abstraction reaction AlF3 + SiH3 → AlF2 + SiH3F in the gas phase; PBE0-D3(BJ)//ωB97X-D3(BJ) (remark: the same calculation in ωB97M-V missed its lab check on activation energies; the saddle lies below the separated products); activation enthalpy ΔH‡ at 298 K for the doublet pathway from isolated reactants -1.9 kJ mol⁻¹